Calculated properties

We ran r²SCAN on TmIrSn (space group P-62m) and found that its cell volume per atom is 20.4 Å3/atom.